Calculated properties

- Sr3Ca3CoCu2Al3 (space group Cm), pressurized to 2 GPa: HSE06 hybrid DFT DOS near EF (about ±0.4 eV) 0.692 states/eV per atom
- Sr-Cd-Al compound SrCdAl4 (space group Cmmm): r2SCAN meta-GGA DOS near EF (about ±0.4 eV) 0.446 states/eV per atom, maximum phonon frequency at Γ (simulation cell) 309.9 cm^-1